Formula, Symmetry, Case, Functional, Remark, Result
Zn3(BO3)F3, P63/m, -, r2SCAN, -, bulk modulus 125 GPa
Cu9Al, Pmmn, -, r2SCAN, -, calculated band gap 0.0 eV
Pa4ZrN5, I4/m, -, PBEsol, -, shear modulus 109 GPa; Young's modulus 285 GPa
Sc3Co7B2, R-3m, -, r2SCAN, -, volume 12 Å³ per atom
IrTaO4, I41md, -, HSE06, -, volume 11 Å³ per atom
MoO3, R-3, -, r2SCAN+U, -, net moment 0.0 μB per atom
ordered Mg0.4Hg0.2Zn0.4S, C2, -, r2SCAN+rVV10, -, energy of formation -1.1 eV per atom
Hf6IrGa2, P-62m, compare: mixture, BEEF-vdW, -, formation energy in BEEF-vdW -0.461 eV per atom; spread of the formation energy over BEEF-vdW's ensemble 0.063 eV per atom; spread of the energy above the mixture of its competing phases 12 meV per atom; share of the ensemble in which it lies below the mixture of its competing phases 3 %
NaBeB3O6, C2221, -, HSE06, -, calculated band gap 6.5 eV
ScSiTe3, P-1, -, r2SCAN+rVV10, -, energy of formation -0.8 eV per atom
(001) Cd3(SH)S2Cl surface, C2/c, -, r2SCAN+rVV10, about 1.0 eV less on a face of like energy, semilocal ionisation energy 7.30 eV; semilocal electron affinity 5.20 eV
PbAc2Sc2S7, Cmc21, -, r2SCAN+rVV10, -, density 5.32 g/cm³; cohesive energy 5.46 eV/atom